Calculated properties

| crystal | space group | system | theory | calculated band-gap energy [eV] |
|---|---|---|---|---|
| Cu1 P2 Zr1 | P4/nmm | (100) slab, d_slab = 7.1 Å | BLYP | 0.00 |